{"formula": "ZrSi4C5", "sg": "P3m1", "xc": "SCAN+rVV10", "electron band mass [mₑ]": 0.70}
{"formula": "ZrTeS4", "sg": "C2/m", "xc": "OFR2", "electron band mass [mₑ]": 0.27}
{"formula": "CaCdF4", "sg": "I41/amd", "xc": "AK13", "electron band mass [mₑ]": 0.80}
{"formula": "Ir2As2TeSe", "sg": "P21", "xc": "DFT-PBEsol", "electron band mass [mₑ]": 0.67}
{"formula": "SrLaAgSe3", "sg": "Cmcm", "xc": "DFT-r2SCAN", "electron band mass [mₑ]": 0.94}
{"formula": "Bi6O8S", "sg": "R-3", "xc": "AM05", "electron band mass [mₑ]": 0.41}
{"formula": "NaAgAu2Se2", "sg": "C2/m", "xc": "HLE16", "electron band mass [mₑ]": 0.56}
{"formula": "InAl2P2N", "sg": "Imm2", "xc": "DFT-PBEsol", "electron band mass [mₑ]": 0.16}
{"formula": "AlGa2P3Ge3S3", "sg": "P31m", "xc": "HSE06+D3(BJ)", "electron band mass [mₑ]": 0.40}
{"formula": "HgMg4S2Te3", "sg": "R3m", "xc": "DFT-r2SCAN", "electron band mass [mₑ]": 0.16}
{"formula": "BeZn2HgTe4", "sg": "P-42m", "xc": "DFT (LDA)", "remark": "doubtful", "electron band mass [mₑ]": 0.13}
{"formula": "ordered Sr0.5Ca0.5Te3", "sg": "P-4", "xc": "r2SCAN+SOC", "electron band mass [mₑ]": 0.35}
{"formula": "Zn2Ga2O5", "sg": "R3m", "xc": "DFT-r2SCAN", "electron band mass [mₑ]": 0.23}
{"formula": "Ag2SiTe3", "sg": "Cmc21", "xc": "DFT-r2SCAN", "electron band mass [mₑ]": 0.13}
{"formula": "Na2Mg2SbP", "sg": "P4mm", "case": "1 + 1 superlattice", "xc": "DFT-PBEsol", "electron band mass [mₑ]": 0.20}
{"formula": "Ti4Pt4SnSi3", "sg": "I-42m", "xc": "DFT-r2SCAN", "remark": "doubtful", "electron band mass [mₑ]": 0.61}
{"formula": "Zn2Cd3S3Te2", "sg": "R3m", "xc": "DFT-r2SCAN", "remark": "doubtful: the gap is so narrow that the bands may be inverted", "electron band mass [mₑ]": 0.12}
{"formula": "CuCdScS3", "sg": "Cm", "xc": "mBJ", "remark": "doubtful", "electron band mass [mₑ]": 1.89}
{"formula": "Ba2CuAgO3", "sg": "Cm", "xc": "AK13", "electron band mass [mₑ]": 0.99}
{"formula": "yttrium sesquiselenide", "sg": "P21/m", "xc": "r2SCAN+rVV10", "remark": "doubtful", "electron band mass [mₑ]": 0.53}
{"formula": "ZrPt2SSe5", "sg": "Cm", "xc": "DFT-HSE06", "electron band mass [mₑ]": 0.59}
{"formula": "NaAg2TiF7", "sg": "Cm", "xc": "DFT-r2SCAN", "electron band mass [mₑ]": 1.00}
{"formula": "La2TaVO8", "sg": "I-4m2", "xc": "DFT-r2SCAN", "electron band mass [mₑ]": 1.72}
{"formula": "Sb3AlSe2S2Te2", "sg": "Cm", "xc": "DFT (LDA)", "remark": "doubtful", "electron band mass [mₑ]": 0.33}
{"formula": "ordered Mg0.5Zn0.5O", "sg": "R3m", "case": "-1% biaxial strain in the (0001) plane", "xc": "DFT-PBEsol", "electron band mass [mₑ]": 0.24}
{"formula": "MoWS6", "sg": "P4cc", "xc": "r2SCAN+D3(BJ)", "electron band mass [mₑ]": 0.40}
{"formula": "KNaCa2Cl2Br4", "sg": "Amm2", "xc": "DFT (LDA)", "electron band mass [mₑ]": 0.35}
{"formula": "Rb2MnI4", "sg": "I4/mmm", "xc": "DFT-r2SCAN", "remark": "doubtful", "electron band mass [mₑ]": 1.28}
{"formula": "Cs2CaMgAs2", "sg": "P-4m2", "xc": "HISS", "electron band mass [mₑ]": 0.21}
{"formula": "Li2TlAsI6", "sg": "R-3", "xc": "WC", "electron band mass [mₑ]": 0.47}
{"formula": "Ba5Bi2OS", "sg": "P4/mmm", "xc": "DFT-r2SCAN", "electron band mass [mₑ]": 0.26}
{"formula": "K4CuP2S8", "sg": "P-1", "xc": "EV93", "remark": "doubtful", "electron band mass [mₑ]": 4.51}